First-principles data

LaPd2SbAs (P4/nmm) was studied in r2SCAN+SOC, where its energy of formation equals -1.0 eV per atom.